Computed values

We ran ωB97M-V//ωB97X-D3(BJ) on gaseous CdF (name: cadmium monofluoride) and found that its Cd 5s weight in the hole orbital created by vertical ionization is 75 %, its F 2p weight in the hole orbital created by vertical ionization is 12 %, its proportion of the orbital losing an electron on vertical ionization that is not described by the free atoms' occupied shells is 11 % and its root-mean-square orbital radius r_rms of the electron removed by vertical ionization is 1.7 Å.
When gaseous CdH (name: cadmium monohydride) is calculated with ωB97M-V//ωB97X-D3(BJ), the Cd 5s weight in the hole orbital created by vertical ionization is 50 %, the H 1s weight in the hole orbital created by vertical ionization is 34 %, the proportion of the orbital losing an electron on vertical ionization that is not described by the free atoms' occupied shells is 15 % and the root-mean-square orbital radius r_rms of the electron removed by vertical ionization is 1.9 Å.